Calculations on a tantalum-for-hafnium substitution (Ta_Hf) in HfZrV4 (space group No. 216) (1-in-4 replacement) with DFT (r2SCAN) yield a substitution energy E_sub of -0.4 eV.
Calculations on a (11-20)-oriented film of CaNbB4 (t ≈ 8 Å, outermost Ca atoms replaced with Mg) with hybrid DFT (HSE06) yield a density of states within about 0.2 eV of the Fermi energy of 0.291 states/eV per atom.
Calculations on the (110) facet of Co3Zn (space group No. 123) (5.3-Å-thick slab) with hybrid DFT (HSE06) yield a calculated bandgap energy of 0.0 eV.
Calculations on a (10-11)-oriented film of Nb6Ni7 (t ≈ 8 Å, outermost Nb atoms replaced with Zr) with DFT (PBEsol) yield a density of states within about 0.2 eV of the Fermi energy of 1.142 states/eV per atom.
With CAM-B3LYP, we obtain for Al5InP2As3Sb (space group Pmm2) (remark: doubtful: it includes the strain energy of another functional's geometry) an energy relative to the composition-weighted average of In6P2As3Sb and Al6P2As3Sb in their Pmm2 forms of 10.68 meV atom⁻¹.
With hybrid DFT (HSE06), we obtain for neutral oxygen in an interstitial position (O_i) in NaAg2BiBr6 (space group No. 146) (30-atom host supercell, chemical potentials taken from the elemental phases) (remark: doubtful: it includes the strain energy of another functional's geometry) a defect formation energy of 0.7 eV.
With DFT (PBEsol), we obtain for the (100) surface of SmScSi (space group I4/mmm) (4.2 Å film) an average distance from each atom to its closest neighbor of 2.746 Å, a height difference between the highest and lowest nuclei in the film of 3.083 Å and a shortest interatomic distance d_min of 2.595 Å.
Calculations on Ba2AuCu (space group Fm-3m) with DFT (PBEsol) (remark: without LO-TO splitting) yield a maximum zone-center phonon frequency (no LO-TO splitting) of 92 cm-1.